With r2SCAN+rVV10, we obtain for Y5Cu2Te2 (Cmce) a lowest energy change on exchanging the positions of two dissimilar atoms of 1.05 eV.